First-principles data

At the r²SCAN+rVV10 level, cubic BeSe(111)A on a rhombohedral YOF(0001) substrate shows an ideal work of separation of 1.03 J m⁻², a shortest interatomic distance across the interface of 1.64 Å and an interface dipole Δ of 1.45 eV. At the r²SCAN+rVV10 level, tetragonal MnF$_2$(100) on a monoclinic TaON(100) substrate shows an ideal work of separation of 1.64 J m⁻², a shortest interatomic distance across the interface of 2.00 Å and an interface dipole Δ of -0.856 eV.